Calculated properties

MACE-MPA-0 (machine-learned potential) predicts that zirconium disulphide (P4₂/nmc) (remark: doubtful: it includes the strain energy of another functional's geometry) has a formation energy of -1.3 eV atom⁻¹. In experiments on ZrS2 (P-3m1), the formation enthalpy is -135.3 kcal/mol, or -1.956 eV/atom (298 K). rev-vdW-DF2 predicts that SnGeTe₂ (P4/nmm) has a formation energy of 0.0 eV atom⁻¹. PBE+D4 predicts that dimagnesium silicate (P3̄m1) (initially C2/m) (remark: doubtful: it includes the strain energy of another functional's geometry) has a formation energy of -2.6 eV atom⁻¹. In experiments on Mg2SiO4 (Pnma), the formation enthalpy is -2174 kJ/mol, or -3.2189 eV/atom (298 K). SevenNet-l3i5 (machine-learned potential) predicts that CoAu₂InSn (P3m1) has a formation energy of 0.1 eV atom⁻¹. WC predicts that Sn₂Ge₂Se₃Te (P4/mmm) (remark: doubtful: it includes the strain energy of another functional's geometry) has a formation energy of -0.3 eV atom⁻¹. SevenNet-l3i5 (machine-learned potential) predicts that LaPrCF (R3m) has a formation energy of -1.5 eV atom⁻¹. PBE gives BiNbSe₄ (P4̄m2) (remark: doubtful: it includes the strain energy of another functional's geometry) a formation energy of -0.3 eV atom⁻¹. r2SCAN gives LaRhSi₃ (I4mm) a formation energy of -0.9 eV atom⁻¹. PBE+D3(BJ) gives CuAl3 (P-3m1) a formation energy of 0.0 eV atom⁻¹. MACE-MPA-0 (machine-learned potential) predicts that La5YO9 (R3) has a formation energy of -3.6 eV atom⁻¹. PBEsol predicts that Al₄NPAs₂ (R3m) has a formation energy of -0.4 eV atom⁻¹. PBE+U predicts that CoZn₂WO₆ (R3) has a formation energy of -1.8 eV atom⁻¹. PBE predicts that Ru₂NiAl₃ (Pmmm) has a formation energy of -0.7 eV atom⁻¹. r2SCAN gives InGaNSb (Pmm2) a formation energy of 0.0 eV atom⁻¹. PBEsol gives InAl₂AsSb₂ (Cm) a formation energy of -0.2 eV atom⁻¹. PET-OMat-S (machine-learned potential) predicts that Nb₃Co₃SnGeSi₂ (Pm) has a formation energy of -0.3 eV atom⁻¹.